Relaxed structures from a DFT study of Cl on C's site next to a vacancy of Si in SiC (P63mc)

They can include metastable forms and reference structures, such as a clean host or a free molecule. Learned potentials proposed many of the starting structures, and made any amorphous part.

A periodic cell (C199ClSi199, net moment 1 μB), relaxed in DD-r2SCAN (15.1% exact exchange):
399
Lattice="15.3472 0 0 -7.6736 13.291 0 0 0 20.0951" pbc="T T T"
Si 6.139 0.001 -0.002
Si 4.605 2.659 -0.002
Si 7.673 2.659 -0.002
Si 3.071 5.317 -0.002
Si 6.139 5.317 -0.001
Si 9.206 5.317 -0.001
Si 1.536 7.976 -0.002
Si 4.604 7.975 -0.001
Si 7.672 7.975 -0.001
Si 10.74 7.975 -0.001
Si -3.07 10.633 -0.001
Si 0.001 10.634 -0.001
Si 3.07 10.633 -0.002
Si 6.138 10.632 -0.001
Si 9.206 10.632 -0.001
C 6.138 0 1.883
C 9.206 -0.001 1.88
C 1.534 2.657 1.88
C 4.604 2.658 1.884
C 7.671 2.658 1.883
C 10.738 2.658 1.878
C 13.809 2.657 1.877
C -0.001 5.317 1.88
C 3.07 5.317 1.884
C 6.137 5.316 1.885
C 9.205 5.317 1.884
C 12.274 5.317 1.879
C -1.536 7.976 1.882
C 1.535 7.975 1.884
C 4.603 7.974 1.885
C 7.672 7.974 1.885
C 10.74 7.975 1.883
C -3.071 10.632 1.884
C -0.001 10.632 1.884
C 3.068 10.631 1.882
C 6.138 10.631 1.883
C 9.207 10.631 1.882
C -4.604 13.29 1.881
C 4.602 13.287 1.878
C 7.673 13.288 1.879
Si -0.003 1.768 2.498
Si 3.07 1.769 2.503
Si 6.138 1.771 2.511
Si 9.205 1.77 2.507
Si 12.271 1.768 2.497
Si -1.54 4.43 2.497
Si 1.535 4.43 2.5
Si 4.604 4.43 2.511
Si 7.672 4.43 2.512
Si 10.74 4.43 2.507
Si -3.072 7.09 2.506
Si -0.002 7.091 2.502
Si 3.069 7.089 2.511
Si 6.138 7.088 2.513
Si 9.206 7.088 2.512
Si -4.606 9.746 2.511
Si -1.536 9.748 2.51
Si 1.534 9.747 2.511
Si 4.603 9.747 2.513
Si 7.672 9.746 2.513
Si -6.139 12.402 2.507
Si -3.07 12.404 2.51
Si -0.001 12.405 2.51
Si 3.066 12.403 2.508
Si 6.137 12.403 2.509
C -0.004 1.769 4.388
C 3.072 1.767 4.397
C 6.136 1.771 4.402
C 9.201 1.768 4.395
C 12.264 1.764 4.383
C -1.54 4.429 4.387
C 1.533 4.43 4.397
C 4.602 4.429 4.404
C 7.671 4.429 4.403
C 10.74 4.429 4.397
C -3.071 7.091 4.395
C -0.003 7.094 4.397
C 3.067 7.087 4.404
C 6.137 7.087 4.404
C 9.206 7.088 4.403
C -4.605 9.746 4.401
C -1.536 9.747 4.401
C 1.532 9.745 4.402
C 4.603 9.746 4.403
C 7.672 9.746 4.403
C -6.137 12.401 4.394
C -3.07 12.403 4.401
C -0.003 12.403 4.401
C 3.063 12.4 4.394
C 6.137 12.404 4.398
Si 1.538 2.647 4.983
Si 13.791 2.644 4.981
Si 4.605 2.656 5.02
Si 7.672 2.656 5.022
Si 10.734 2.653 5.012
Si -0.007 5.325 4.982
Si 3.07 5.317 5.019
Si 6.139 5.317 5.024
Si 9.207 5.315 5.024
Si 12.272 5.321 5.01
Si -1.541 7.978 5.018
Si 1.535 7.977 5.02
Si 4.605 7.976 5.024
Si 7.672 7.975 5.025
Si 10.74 7.975 5.022
Si -3.072 10.632 5.021
Si -0.001 10.633 5.022
Si 3.068 10.633 5.024
Si 6.137 10.634 5.028
Si 9.206 10.631 5.024
Si -4.605 13.283 5.019
Si -1.535 13.289 5.022
Si 1.533 13.288 5.022
Si 4.596 13.285 5.019
Si 7.675 13.284 5.017
C 13.79 2.64 6.87
C 1.535 2.651 6.896
C 4.598 2.655 6.909
C 7.67 2.656 6.906
C 10.734 2.65 6.886
C -3.07 5.323 6.89
C -0.006 5.321 6.897
C 3.065 5.313 6.913
C 6.136 5.314 6.909
C 9.208 5.314 6.909
C -1.536 7.975 6.906
C 1.53 7.97 6.908
C 4.602 7.973 6.909
C 7.672 7.973 6.909
C 10.742 7.973 6.906
C -3.069 10.632 6.906
C -0.002 10.631 6.907
C 3.066 10.63 6.907
C 6.137 10.635 6.91
C 9.208 10.63 6.907
C -7.664 13.288 6.887
C -4.603 13.289 6.905
C -1.536 13.289 6.907
C 1.531 13.289 6.905
C 4.59 13.288 6.884
Si -0.027 3.528 7.255
Si 1.528 0.864 7.525
Si 4.605 0.879 7.535
Si 7.675 0.883 7.537
Si 10.747 0.882 7.534
Si 3.071 3.543 7.527
Si 6.14 3.542 7.535
Si 9.209 3.539 7.539
Si 12.258 3.543 7.513
Si -1.553 6.209 7.524
Si 1.537 6.205 7.527
Si 4.607 6.204 7.538
Si 7.675 6.202 7.538
Si 10.741 6.201 7.538
Si -3.075 8.862 7.534
Si -0.003 8.865 7.535
Si 3.07 8.863 7.536
Si 6.139 8.865 7.54
Si 9.207 8.86 7.538
Si -4.607 11.512 7.534
Si -1.535 11.518 7.536
Si 1.536 11.519 7.537
Si 4.602 11.526 7.548
Si 7.672 11.522 7.548
Si 13.806 0.843 7.572
C 13.817 0.735 9.345
C 12.1 3.651 9.342
C 1.545 0.862 9.421
C 4.607 0.88 9.428
C 7.674 0.883 9.427
C 10.744 0.88 9.42
C 3.062 3.542 9.427
C 6.135 3.544 9.425
C 9.195 3.538 9.427
C -1.544 6.225 9.426
C 1.533 6.199 9.427
C 4.598 6.197 9.429
C 7.672 6.2 9.427
C 10.741 6.214 9.429
C -3.076 8.867 9.426
C -0.002 8.865 9.428
C 3.066 8.852 9.426
C 6.137 8.856 9.428
C 9.21 8.853 9.427
C -4.601 11.507 9.425
C -1.535 11.517 9.427
C 1.533 11.517 9.426
C 4.584 11.5 9.432
C 7.695 11.497 9.432
Cl -0.238 3.422 9.511
Si 9.22 0.001 10.047
Si 12.321 0.024 10.03
Si 15.29 0.003 10.041
Si 9.209 5.309 10.049
Si 7.672 7.974 10.049
Si 6.135 10.64 10.044
Si 4.632 2.645 10.057
Si 10.747 2.638 10.058
Si 7.675 2.652 10.051
Si 3.076 5.319 10.067
Si 6.142 5.316 10.051
Si 12.268 5.319 10.077
Si -1.548 8.012 10.058
Si 1.541 8.004 10.058
Si 4.607 7.976 10.051
Si 10.737 7.977 10.054
Si -3.068 10.635 10.052
Si 0.003 10.643 10.051
Si 3.071 10.634 10.051
Si 9.206 10.622 10.053
Si -4.587 13.259 10.054
Si -1.525 13.287 10.051
Si 1.744 2.505 10.157
Si -0.015 5.564 10.156
C 0.001 0.002 11.931
C 6.142 0 11.934
C 9.212 0.002 11.931
C 12.285 0.007 11.926
C 4.609 2.656 11.937
C 7.677 2.657 11.934
C 10.749 2.659 11.934
C -3.066 5.325 11.945
C 3.073 5.318 11.938
C 6.141 5.316 11.933
C 9.211 5.317 11.933
C -4.602 7.978 11.936
C -1.534 7.982 11.939
C 1.536 7.981 11.938
C 4.605 7.976 11.933
C 7.675 7.975 11.932
C -6.135 10.632 11.936
C -3.068 10.634 11.934
C 0.002 10.636 11.935
C 3.07 10.635 11.934
C 6.141 10.634 11.931
C -4.6 13.288 11.936
C 1.545 2.654 11.956
C 0.003 5.332 11.959
C -1.525 2.681 12.07
Si 12.328 1.798 12.538
Si -0.056 1.782 12.56
Si 3.089 1.758 12.591
Si 6.15 1.77 12.566
Si 9.223 1.774 12.561
Si -1.55 4.387 12.576
Si 1.544 4.436 12.575
Si 4.613 4.431 12.568
Si 7.68 4.43 12.561
Si 10.749 4.425 12.562
Si -3.072 7.088 12.571
Si 0 7.115 12.593
Si 3.075 7.097 12.568
Si 6.142 7.091 12.562
Si 9.209 7.088 12.562
Si -4.606 9.749 12.566
Si -1.534 9.756 12.568
Si 1.541 9.76 12.567
Si 4.608 9.754 12.56
Si 7.672 9.751 12.56
Si -6.151 12.408 12.56
Si -3.065 12.403 12.567
Si 0.009 12.41 12.563
Si 3.087 12.419 12.554
Si 6.137 12.417 12.555
C 3.071 12.405 14.449
C 0.022 1.762 14.468
C 3.077 1.771 14.464
C 6.141 1.773 14.454
C 9.208 1.773 14.451
C 12.263 1.765 14.461
C 1.533 4.431 14.455
C 4.605 4.431 14.454
C 7.675 4.431 14.451
C 10.747 4.432 14.454
C -1.533 4.462 14.477
C -3.07 7.097 14.458
C 0.003 7.098 14.466
C 3.07 7.09 14.454
C 6.14 7.089 14.451
C 9.209 7.09 14.452
C -4.603 9.749 14.455
C 1.536 9.75 14.455
C 4.606 9.748 14.451
C 7.674 9.747 14.451
C -1.533 9.751 14.455
C -6.135 12.403 14.452
C -3.067 12.406 14.454
C 0.002 12.407 14.452
C 6.141 12.408 14.452
Si -1.535 2.66 15.04
Si 0.003 0.002 15.075
Si 6.142 0 15.074
Si 9.214 0.002 15.069
Si 12.277 0.008 15.07
Si 1.531 2.651 15.08
Si 4.61 2.659 15.078
Si 7.679 2.659 15.072
Si 10.75 2.653 15.072
Si -3.066 5.322 15.081
Si -0.007 5.321 15.085
Si 3.069 5.317 15.076
Si 6.143 5.318 15.073
Si 9.214 5.316 15.071
Si -4.605 7.977 15.074
Si -1.538 7.98 15.08
Si 1.539 7.982 15.079
Si 4.607 7.979 15.073
Si 7.675 7.977 15.071
Si -6.139 10.634 15.071
Si -3.07 10.634 15.075
Si 0.002 10.637 15.074
Si 3.073 10.639 15.07
Si 6.14 10.64 15.069
Si -4.605 13.286 15.077
C -1.534 2.66 16.948
C 3.07 0 16.959
C 6.14 0.001 16.957
C 9.209 0.001 16.955
C 1.539 2.661 16.963
C 4.606 2.66 16.959
C 7.674 2.66 16.956
C 10.741 2.661 16.959
C -3.073 5.321 16.964
C 0.005 5.321 16.965
C 3.071 5.318 16.958
C 6.139 5.317 16.956
C 9.208 5.318 16.957
C -4.605 7.976 16.958
C -1.535 7.977 16.961
C 1.537 7.977 16.96
C 4.605 7.975 16.956
C 7.673 7.975 16.956
C -6.139 10.633 16.957
C -3.069 10.634 16.959
C 0.001 10.634 16.958
C 3.071 10.634 16.956
C 6.139 10.632 16.956
C -7.673 13.288 16.961
C 4.605 13.289 16.959
Si 1.533 0.886 17.584
Si 4.605 0.886 17.585
Si 7.676 0.887 17.583
Si 10.746 0.888 17.581
Si 13.812 0.89 17.577
Si -0.003 3.543 17.58
Si 3.07 3.545 17.586
Si 6.141 3.545 17.585
Si 9.21 3.546 17.584
Si 12.28 3.543 17.578
Si -1.536 6.202 17.586
Si 1.537 6.204 17.588
Si 4.606 6.204 17.584
Si 7.674 6.204 17.583
Si 10.741 6.203 17.586
Si -3.071 8.862 17.586
Si 0.001 8.863 17.586
Si 3.072 8.864 17.585
Si 6.14 8.863 17.583
Si 9.207 8.862 17.584
Si -4.605 11.519 17.585
Si -1.534 11.52 17.585
Si 1.537 11.521 17.583
Si 4.606 11.521 17.583
Si 7.672 11.519 17.584
C 1.535 0.886 19.474
C 4.604 0.887 19.475
C 7.673 0.887 19.473
C 10.742 0.886 19.473
C 13.812 0.886 19.471
C 0 3.545 19.473
C 3.071 3.546 19.476
C 6.139 3.545 19.475
C 9.206 3.546 19.474
C 12.277 3.545 19.472
C -1.535 6.204 19.475
C 1.537 6.204 19.477
C 4.605 6.203 19.475
C 7.672 6.203 19.475
C 10.74 6.204 19.476
C -3.071 8.861 19.476
C 0 8.861 19.475
C 3.07 8.861 19.475
C 6.138 8.86 19.474
C 9.207 8.86 19.474
C -4.605 11.518 19.475
C -1.535 11.519 19.475
C 1.535 11.519 19.474
C 4.604 11.517 19.474
C 7.673 11.517 19.475
Si 3.069 0 20.092
Si 9.208 0 20.092
Si 12.277 -0.001 20.089
Si 1.534 2.658 20.089
Si 10.741 2.659 20.089
Si 13.81 2.657 20.087
Si 0 5.316 20.089
Si 12.275 5.316 20.089
Si -1.536 7.975 20.092
Si 7.672 13.29 20.089

A periodic cell (C199ClSi199, charge -1), relaxed in DD-r2SCAN (15.1% exact exchange):
399
Lattice="15.3472 0 0 -7.6736 13.291 0 0 0 20.0951" pbc="T T T"
Si 6.14 0.001 -0.001
Si 4.605 2.659 -0.001
Si 7.674 2.659 -0.001
Si 3.07 5.317 -0.001
Si 6.139 5.317 0
Si 9.206 5.316 0
Si 1.535 7.976 -0.001
Si 4.604 7.975 0
Si 7.672 7.974 0
Si 10.74 7.974 -0.001
Si -3.07 10.633 -0.001
Si 0.001 10.634 -0.001
Si 3.07 10.633 -0.001
Si 6.138 10.632 0
Si 9.206 10.631 -0.001
C 3.069 -0.001 1.881
C 6.138 0 1.883
C 9.206 -0.001 1.88
C 1.534 2.657 1.88
C 4.603 2.658 1.884
C 7.67 2.659 1.882
C 10.738 2.658 1.877
C 13.809 2.657 1.875
C -0.001 5.317 1.88
C 3.069 5.317 1.885
C 6.137 5.316 1.885
C 9.205 5.317 1.883
C 12.274 5.317 1.878
C -1.536 7.976 1.881
C 1.534 7.975 1.884
C 4.603 7.974 1.885
C 7.672 7.974 1.885
C 10.74 7.975 1.882
C -3.071 10.633 1.883
C -0.001 10.633 1.883
C 3.068 10.631 1.882
C 6.137 10.631 1.883
C 9.207 10.631 1.882
C 4.602 13.287 1.877
C 7.672 13.288 1.878
Si -0.004 1.768 2.5
Si 3.069 1.77 2.505
Si 6.139 1.772 2.513
Si 9.205 1.771 2.51
Si 12.271 1.768 2.501
Si -1.54 4.429 2.5
Si 1.533 4.43 2.503
Si 4.604 4.43 2.513
Si 7.673 4.43 2.514
Si 10.74 4.429 2.511
Si -3.073 7.09 2.508
Si -0.003 7.09 2.505
Si 3.069 7.089 2.513
Si 6.138 7.088 2.514
Si 9.207 7.088 2.514
Si -4.606 9.746 2.513
Si -1.536 9.747 2.511
Si 1.534 9.747 2.513
Si 4.603 9.747 2.514
Si 7.672 9.746 2.514
Si -6.14 12.402 2.508
Si -3.07 12.404 2.511
Si 0 12.405 2.512
Si 3.066 12.403 2.51
Si 6.136 12.403 2.511
C -0.005 1.769 4.386
C 3.07 1.768 4.398
C 6.135 1.772 4.403
C 9.201 1.77 4.394
C 12.264 1.764 4.381
C -1.541 4.428 4.386
C 1.532 4.429 4.397
C 4.601 4.429 4.405
C 7.672 4.43 4.404
C 10.741 4.43 4.397
C -3.072 7.092 4.393
C -0.004 7.092 4.398
C 3.067 7.087 4.405
C 6.137 7.088 4.404
C 9.206 7.088 4.403
C -4.606 9.746 4.401
C -1.536 9.748 4.4
C 1.532 9.745 4.403
C 4.602 9.746 4.404
C 7.671 9.746 4.403
C -6.137 12.401 4.393
C -3.07 12.404 4.4
C -0.003 12.404 4.401
C 3.063 12.4 4.394
C 6.137 12.404 4.397
Si 9.207 0 5.025
Si 1.533 2.647 4.989
Si 13.788 2.644 4.995
Si 4.604 2.656 5.023
Si 7.674 2.657 5.027
Si 10.736 2.654 5.023
Si -0.011 5.321 4.989
Si 3.068 5.316 5.021
Si 6.14 5.316 5.026
Si 9.21 5.314 5.03
Si 12.273 5.321 5.019
Si -1.543 7.977 5.02
Si 1.533 7.976 5.023
Si 4.604 7.976 5.026
Si 7.673 7.975 5.028
Si 10.741 7.974 5.026
Si -3.072 10.632 5.022
Si -0.002 10.634 5.024
Si 3.068 10.634 5.027
Si 6.138 10.636 5.03
Si 9.207 10.632 5.026
Si -4.606 13.283 5.02
Si -1.535 13.29 5.024
Si 4.596 13.287 5.023
Si 7.675 13.285 5.019
C 6.138 0 6.907
C 10.734 2.649 6.884
C 13.781 2.64 6.867
C 1.53 2.652 6.9
C 4.596 2.656 6.909
C 7.669 2.658 6.907
C -3.067 5.329 6.885
C -0.008 5.316 6.9
C 3.063 5.313 6.914
C 6.135 5.315 6.91
C 9.209 5.314 6.911
C -1.535 7.977 6.905
C 1.528 7.969 6.909
C 4.601 7.973 6.91
C 7.671 7.974 6.91
C 10.741 7.975 6.907
C -3.069 10.633 6.906
C -0.001 10.633 6.907
C 3.066 10.63 6.907
C 6.137 10.636 6.911
C 9.207 10.631 6.907
C -7.662 13.287 6.885
C -4.602 13.29 6.905
C 1.531 13.289 6.905
C 4.592 13.288 6.884
Si -0.043 3.52 7.266
Si 1.526 0.864 7.527
Si 4.605 0.88 7.536
Si 7.677 0.886 7.539
Si 10.751 0.891 7.538
Si 3.066 3.542 7.529
Si 6.14 3.542 7.537
Si -1.558 6.207 7.527
Si 1.531 6.201 7.529
Si 4.606 6.204 7.539
Si 7.677 6.2 7.541
Si -3.077 8.862 7.535
Si -0.005 8.865 7.536
Si 3.067 8.863 7.537
Si 6.138 8.865 7.541
Si 9.208 8.861 7.54
Si -4.607 11.513 7.535
Si -1.535 11.519 7.537
Si 1.536 11.523 7.539
Si 13.808 0.85 7.576
Si 9.217 3.537 7.551
Si 12.244 3.558 7.576
Si 10.746 6.199 7.551
Si 4.602 11.531 7.551
Si 7.672 11.524 7.551
C 13.831 0.71 9.342
C 12.135 3.649 9.342
C 1.547 0.859 9.422
C 4.607 0.88 9.429
C 7.674 0.884 9.427
C 10.749 0.89 9.419
C 3.056 3.541 9.428
C 6.126 3.544 9.427
C 9.181 3.536 9.433
C -1.552 6.227 9.422
C 1.525 6.193 9.428
C 4.593 6.197 9.429
C 7.667 6.201 9.428
C 10.73 6.241 9.435
C -3.077 8.87 9.426
C -0.004 8.867 9.429
C 3.062 8.85 9.427
C 6.134 8.856 9.428
C 9.206 8.86 9.428
C -4.6 11.508 9.426
C -1.535 11.519 9.427
C 1.533 11.52 9.427
C 4.582 11.5 9.433
C 7.7 11.489 9.435
Cl -0.262 3.393 9.532
Si 6.151 -0.001 10.05
Si 9.23 0.013 10.043
Si 12.326 0.034 10.024
Si 7.675 2.658 10.049
Si 10.796 2.683 10.024
Si 6.14 5.316 10.05
Si 9.214 5.309 10.043
Si 12.244 5.273 10.037
Si 4.604 7.976 10.05
Si 7.672 7.974 10.047
Si 0.005 10.644 10.05
Si 3.07 10.635 10.049
Si 6.135 10.642 10.042
Si 7.618 13.284 10.037
Si 1.719 2.514 10.148
Si 4.625 2.647 10.056
Si 3.07 5.317 10.065
Si -0.033 5.549 10.148
Si -1.552 8.004 10.053
Si 1.535 7.999 10.056
Si 10.731 7.98 10.053
Si -3.067 10.635 10.051
Si 9.207 10.62 10.053
Si -4.588 13.262 10.053
C 6.142 0 11.934
C 9.214 0.004 11.929
C 12.286 0.006 11.925
C 4.608 2.656 11.937
C 7.675 2.658 11.934
C 10.752 2.663 11.925
C -3.07 5.323 11.933
C 3.07 5.317 11.938
C 6.139 5.316 11.933
C 9.21 5.318 11.932
C -4.604 7.981 11.937
C -1.536 7.981 11.937
C 1.534 7.98 11.937
C 4.604 7.975 11.933
C 7.674 7.975 11.933
C -6.133 10.631 11.937
C -3.067 10.634 11.935
C 0.002 10.636 11.934
C 3.069 10.635 11.934
C 6.141 10.634 11.932
C -7.668 13.288 11.933
C -4.599 13.287 11.937
C 1.546 2.652 11.956
C 0 5.33 11.956
C -1.513 2.671 12.096
Si 9.232 1.781 12.549
Si 12.327 1.801 12.529
Si 3.089 12.421 12.549
Si -0.051 1.777 12.565
Si 3.087 1.759 12.588
Si 6.152 1.772 12.564
Si -1.557 4.385 12.565
Si 1.539 4.433 12.571
Si 4.611 4.43 12.565
Si 7.682 4.43 12.557
Si 10.753 4.423 12.553
Si -3.075 7.079 12.56
Si -0.003 7.111 12.588
Si 3.073 7.095 12.565
Si 6.142 7.091 12.56
Si 9.211 7.087 12.558
Si -4.605 9.747 12.566
Si -1.534 9.753 12.565
Si 1.54 9.759 12.564
Si 4.608 9.755 12.557
Si 7.673 9.75 12.558
Si -6.15 12.406 12.56
Si -3.064 12.403 12.565
Si 0.012 12.412 12.559
Si 6.137 12.418 12.552
C 9.208 1.774 14.448
C 3.071 12.404 14.448
C 0.029 1.756 14.474
C 3.078 1.77 14.464
C 6.141 1.773 14.454
C 12.261 1.763 14.46
C 1.532 4.429 14.455
C 4.604 4.431 14.453
C 7.675 4.432 14.45
C 10.746 4.432 14.453
C -1.534 4.463 14.475
C -3.07 7.096 14.454
C 0.003 7.098 14.464
C 3.069 7.089 14.453
C 6.139 7.089 14.451
C 9.209 7.09 14.451
C -4.602 9.749 14.456
C 1.536 9.749 14.454
C 4.606 9.748 14.45
C 7.675 9.747 14.451
C -1.533 9.75 14.454
C -6.133 12.401 14.454
C -3.066 12.405 14.454
C 0.003 12.407 14.451
C 6.142 12.408 14.453
Si -1.535 2.659 15.028
Si 0.005 0.001 15.076
Si 6.143 0 15.072
Si 9.215 0.004 15.065
Si 12.277 0.009 15.067
Si 1.532 2.649 15.081
Si 4.61 2.658 15.077
Si 7.681 2.658 15.068
Si 10.75 2.653 15.067
Si -3.067 5.321 15.076
Si -0.009 5.32 15.081
Si 3.068 5.316 15.073
Si 6.143 5.317 15.071
Si 9.215 5.315 15.068
Si -4.604 7.976 15.071
Si -1.54 7.978 15.075
Si 1.538 7.981 15.077
Si 4.607 7.978 15.071
Si 7.676 7.976 15.069
Si -6.138 10.633 15.071
Si -3.069 10.634 15.074
Si 0.002 10.637 15.072
Si 3.073 10.64 15.068
Si 6.141 10.64 15.068
Si -4.604 13.286 15.075
C -1.533 2.659 16.944
C 3.071 0 16.959
C 6.14 0.001 16.957
C 9.21 0.001 16.954
C 1.54 2.661 16.964
C 4.606 2.66 16.959
C 7.674 2.66 16.955
C 10.741 2.661 16.958
C 0.005 5.32 16.964
C 3.071 5.318 16.957
C 6.139 5.317 16.956
C 9.207 5.318 16.956
C 12.274 5.321 16.963
C -4.605 7.976 16.958
C -1.535 7.976 16.959
C 1.537 7.976 16.959
C 4.605 7.975 16.956
C 7.673 7.975 16.956
C -6.139 10.632 16.958
C -3.069 10.634 16.958
C 0.001 10.634 16.957
C 3.071 10.633 16.955
C 6.139 10.632 16.956
C 4.605 13.288 16.958
C 7.675 13.286 16.963
Si 1.533 0.886 17.584
Si 4.605 0.886 17.584
Si 7.677 0.888 17.581
Si 10.746 0.888 17.579
Si 13.812 0.89 17.575
Si -0.004 3.542 17.578
Si 3.07 3.545 17.586
Si 6.142 3.545 17.583
Si 9.211 3.545 17.582
Si 12.281 3.543 17.575
Si -1.536 6.201 17.584
Si 1.536 6.203 17.586
Si 4.605 6.204 17.583
Si 7.675 6.203 17.582
Si 10.742 6.202 17.585
Si -3.071 8.861 17.584
Si 0 8.862 17.584
Si 3.071 8.864 17.583
Si 6.14 8.862 17.582
Si 9.208 8.861 17.583
Si -4.605 11.518 17.584
Si -1.534 11.52 17.584
Si 1.537 11.521 17.581
Si 4.606 11.521 17.582
Si 7.672 11.518 17.585
C 1.535 0.886 19.474
C 4.604 0.887 19.475
C 7.673 0.887 19.473
C 10.742 0.886 19.472
C 13.812 0.886 19.47
C -0.001 3.544 19.472
C 3.071 3.546 19.477
C 6.139 3.545 19.474
C 9.206 3.546 19.474
C 12.277 3.544 19.47
C -1.535 6.204 19.474
C 1.536 6.204 19.477
C 4.604 6.203 19.475
C 7.672 6.203 19.474
C 10.74 6.204 19.475
C -3.071 8.861 19.475
C 0 8.861 19.475
C 3.07 8.861 19.474
C 6.138 8.86 19.474
C 9.207 8.86 19.474
C -4.605 11.518 19.475
C -1.535 11.519 19.475
C 1.535 11.519 19.473
C 4.604 11.516 19.474
C 7.673 11.516 19.475
Si 3.069 0 20.092
Si 9.209 0.001 20.092
Si 12.277 -0.001 20.089
Si 1.534 2.658 20.09
Si 10.742 2.659 20.089
Si 13.81 2.657 20.087
Si -0.001 5.316 20.09
Si 12.275 5.315 20.09
Si -1.536 7.975 20.092
Si 7.671 13.29 20.09
